{"formula": "Zr2Al", "sg": "I4/mcm", "xc": "r2SCAN", "compression modulus [GPa]": 104}
{"formula": "BaIn2Sb2", "sg": "R-3m, No. 166", "xc": "r2SCAN+rVV10", "compression modulus [GPa]": 40}
{"formula": "Sr3P3N7", "sg": "P2/c, No. 13", "xc": "r2SCAN", "compression modulus [GPa]": 104}
{"formula": "Ag2BiScSe4", "sg": "P2/m, No. 10", "xc": "r2SCAN", "compression modulus [GPa]": 64}
{"formula": "TiNbZn2", "sg": "P4/mmm, No. 123", "xc": "r2SCAN", "compression modulus [GPa]": 134}
{"formula": "ThMn2Ge2", "sg": "I4/mmm, No. 139", "xc": "r2SCAN", "compression modulus [GPa]": 98}
{"formula": "Li5V(PO4)2F2", "sg": "P2_1/c, No. 14", "xc": "r2SCAN+U", "compression modulus [GPa]": 84}
{"formula": "AuGeSe", "sg": "Pca2_1, No. 29", "xc": "r2SCAN", "compression modulus [GPa]": 84}
{"formula": "Sc6AuAl5", "sg": "Cmmm, No. 65", "xc": "r2SCAN", "compression modulus [GPa]": 86}
{"formula": "HfTiNbPd", "sg": "P4mm, No. 99", "xc": "r2SCAN", "compression modulus [GPa]": 149}
{"formula": "NiSn(SO4)2", "sg": "C2/m, No. 12", "xc": "r2SCAN+U", "compression modulus [GPa]": 64}
{"formula": "BaCuGa3", "sg": "I4mm, No. 107", "xc": "r2SCAN", "compression modulus [GPa]": 58}
{"formula": "V2O3", "sg": "P1, No. 1", "xc": "r2SCAN+U", "compression modulus [GPa]": 164, "measured": "V2O3 (R-3c): bulk modulus 173.5 GPa"}
{"formula": "Pd2PtSb", "sg": "P4/mmm", "xc": "r2SCAN", "compression modulus [GPa]": 176}
{"formula": "Sc6WTe2", "sg": "P-62m, No. 189", "xc": "r2SCAN", "compression modulus [GPa]": 68}
{"formula": "Mn6RuIr", "sg": "P4/m", "xc": "r2SCAN", "compression modulus [GPa]": 132}
{"formula": "Mg3Ni2Ga", "sg": "Fd-3m, No. 227", "xc": "r2SCAN", "compression modulus [GPa]": 87}
{"formula": "SrMg5Zn2", "sg": "Immm", "xc": "r2SCAN", "compression modulus [GPa]": 38}
{"formula": "La2ZnMnO6", "sg": "C2/m, No. 12", "xc": "r2SCAN+U", "compression modulus [GPa]": 172}
{"formula": "Zr6Ga3C2N", "sg": "C2/m", "xc": "r2SCAN", "compression modulus [GPa]": 139}
{"formula": "Sc3Ru4Ga", "sg": "P4/mmm, No. 123", "xc": "r2SCAN", "compression modulus [GPa]": 163}
{"formula": "Hf2CrMn3", "sg": "R-3m", "xc": "r2SCAN", "compression modulus [GPa]": 83}
{"formula": "Ta5W4Rh", "sg": "P4/mmm", "xc": "r2SCAN", "compression modulus [GPa]": 258}
{"formula": "CoC4O4·4H2O", "sg": "C2/c, No. 15", "xc": "r2SCAN+U+rVV10", "compression modulus [GPa]": 32}